Computed values

monoclinic HfO2 (space group P21/c), interstitial N next to interstitial N, charge +4, Ci symmetry, local vibrational mode: the 3rd highest of 5, shared by the defect's N and N / r²SCAN (remark: its lab check passed, but had no case like this) / mode frequency (harmonic): 888 cm-1 / harmonic frequency with ¹⁵N substituted for ¹⁴N at both N atoms of the defect: 865 cm-1
alpha-Al2O3 (space group R-3c), C on Al's site next to Ga on Al's site, charge +1, C1 symmetry, local vibrational mode: the highest of 3 / PBEsol at r²SCAN's lattice (remark: its lab check passed, but had no case like this) / mode frequency (harmonic): 1402 cm-1
H-covered Si(001)-2×1, band of the rock of SiH2 bonded to two Si (mixed with the rock of GeH2 bonded to two Si; one mode per cell) at the reacting site before the step H* + H* → H2(g) (with one atom from each of two neighbouring top atoms that aren't dimerised (SiH-H and GeH-H); each site atom also has an outer H), 2.4 nm² cell / r²SCAN+rVV10 (remark: less sure, as it couples to atoms that were held) / harmonic normal-mode frequency: 412 cm-1 / harmonic vibrational frequency upon H-to-D isotopic substitution: 312 cm-1
hydroxylated α-cristobalite SiO2(101) (single silanols, 4.9 OH/nm²), band of the antisymmetric Mo-Cl stretch of Cl bonded to Mo (the higher in wavenumber of 2 such; one mode per cell) at the reacting site before the step O-MoCl4* + NH3 → O-MoCl3(NH2)* + HCl (earlier: MoCl5 binds at O-H and loses Cl as HCl), cell covering 1.6 square nanometres / rev-vdW-DF2 (remark: such values missed their lab check in r2SCAN+rVV10) / harmonic normal-mode frequency: 423 cm-1
HfZrO4 (space group Pc, monoclinic), H-O pair (H_{i}–O_{i}), polar orthorhombic phase, Hf and Zr in alternate (001) planes, charge -1, at a 3-fold site of O, C1 symmetry, local vibrational mode: the highest of 3 found about its light atoms, mainly a stretch of O-H / HSE06 at r²SCAN's lattice (remark: further local modes may be missing; rough, as the stretch pulls hard on its neighbours) / mode frequency (harmonic): 3400 cm-1
wurtzite GaN, Sn-H pair (Sn_{Ga}–H_{i}), charge 0, Cs symmetry, local vibrational mode: the highest of 3, mainly a stretch of Sn-H / HSE06 at r²SCAN's lattice / harmonic frequency calculated in the 72-atom host supercell with one k-point: 1711 cm-1
bare (0001) facet of β-phase Si3N4, band of the antisymmetric deformation of CH3 bonded to C (mixed with the antisymmetric deformation of CH3 bonded to N; scissor of CH2 bonded to C and N; 10 modes per cell) at the reacting site after the step Hf(NEtMe)4 → Hf(NEtMe)3* + NEtMe*, cell covering 1.5 square nanometres / rev-vdW-DF2 (remark: such values missed their lab check in r2SCAN+rVV10; the product may have lower forms) / harmonic freq. (intensity-weighted avg.): 1424 cm-1
hydroxylated wurtzite ZnO(0001), with 5.6 bridging OH per nm², band of the antisymmetric deformation of CH3 bonded to Si (6 modes per cell) at the reacting site after the step O-H* + SiMe3(NMe2) → O-SiMe3* + HNMe2, 1.1 nm² cell / rev-vdW-DF2 (remark: such values missed their lab check in r2SCAN+rVV10; the slab has an unscreened polarization field; the product may have lower forms) / harmonic freq. (intensity-weighted avg.): 1409 cm-1
gaseous SiOBr2⁻, doublet, anion of: dibromooxosilicon / ωB97X-D3(BJ) / mode 1 harmonic frequency (6 modes sorted low to high): 99 cm-1 / mode 2 harmonic frequency (6 modes sorted low to high): 186 cm-1 / mode 3 harmonic frequency (6 modes sorted low to high): 231 cm-1 / mode 4 harmonic frequency (6 modes sorted low to high): 354 cm-1 / mode 5 harmonic frequency (6 modes sorted low to high): 375 cm-1 / mode 6 harmonic frequency (6 modes sorted low to high): 1149 cm-1
gaseous RuF(OH)⁻, quartet, anion of: fluoro(hydroxo)ruthenium / ωB97X-D3(BJ) / mode 1 harmonic frequency (6 modes sorted low to high): 133 cm-1 / mode 2 harmonic frequency (6 modes sorted low to high): 142 cm-1 / mode 3 harmonic frequency (6 modes sorted low to high): 493 cm-1 / mode 4 harmonic frequency (6 modes sorted low to high): 563 cm-1 / mode 5 harmonic frequency (6 modes sorted low to high): 588 cm-1 / mode 6 harmonic frequency (6 modes sorted low to high): 3876 cm-1
zinc-blende InP (space group F-43m, cubic), Si-vacancy pair (SiIn–VIn), charge -2, Cs symmetry, local vibrational mode: the highest of 6 found about its light atoms, mainly a stretch of P-Si / HSE06 at r²SCAN's lattice (remark: further local modes may be missing) / harmonic frequency calculated in the 64-atom host supercell with one k-point: 454 cm-1
4H-SiC, C-C pair (C_{i}–C_{i}), 4H polytype, charge 0, Cs symmetry, local vibrational mode: the 2nd highest of 7, shared by the defect's C and C / RPBE at r²SCAN's lattice / mode frequency (harmonic): 1341 cm-1
gaseous MoI2⁻, sextet, anion of: molybdenum diiodide / ωB97X-D3(BJ) / mode 1 harmonic frequency (4 modes sorted low to high): 41 cm-1 / mode 2 harmonic frequency (4 modes sorted low to high): 43 cm-1 / mode 3 harmonic frequency (4 modes sorted low to high): 133 cm-1 / mode 4 harmonic frequency (4 modes sorted low to high): 232 cm-1
InGaZnO4 (space group P2/m, monoclinic), interstitial N atom (N_{i}), Ga and Zn ordered in rows, charge +3, C1 symmetry, local vibrational mode: the 3rd highest of 3 found about its light atoms / PBEsol at r²SCAN's lattice (remark: its lab check passed, but had no case like this; further local modes may be missing) / mode frequency (harmonic): 859 cm-1
w-AlN, interstitial H atom (H_{i}), charge -1, C3v symmetry, local vibrational mode: the highest of 2, 2-fold degenerate / RPBE at r²SCAN's lattice / mode frequency (harmonic): 1661 cm-1
hydroxylated (010) face of β-phase Ga2O3 with singly coordinated OH at 5.8 nm⁻² and bridging OH at 5.8 nm⁻², band of the O-H stretch of hydrogen-bonded OH bonded to two Ga (the highest in wavenumber of 4 such; 2 modes per cell), cell covering 1.4 square nanometres / r²SCAN+rVV10 (remark: such values missed their lab check in r2SCAN+rVV10; noisy force constants) / harmonic freq. (intensity-weighted avg.): 3519 cm-1 / harmonic vibrational frequency upon H-to-D isotopic substitution: 2563 cm-1